Simulation summary

With PBEsol, we obtain for the band of the O-H stretch of OH bonded to Si and Zr (one mode per cell) at the reacting site before the step Zr-O-H* + HfCl4 → Zr-O-HfCl3* + HCl (earlier: ZrCl4 binds at O-H and loses Cl as HCl, then H2O replaces the grafted group's Cl with OH, releasing HCl (three times)) on low-cristobalite SiO2(101) (single-silanol coverage: 4.9 nm⁻²) (1.6 nm² supercell) (remark: such values missed their lab check in r2SCAN+rVV10) a harm. freq. of 3548 cm-1.